Formula; Method; Remark; Binding energy of the free neutral atom to the sheet (positive if bound) [eV]
single Ni adatom on a free-standing 2H-WS2 monolayer biaxially strained by −2% (compressive); r²SCAN+rVV10; not checked against measurements; 2.92
As adsorbed on free-standing single-layer 2H-WSe2; rev-vdW-DF2; "the same atoms are lower as another defect; not checked against measurements"; 0.27